Calculated properties

At the PBEsol level, Si: the Si(001) surface with 2 Cl and 2 Ge added, structure 1778d3 shows an energy from the start of -0.44 eV.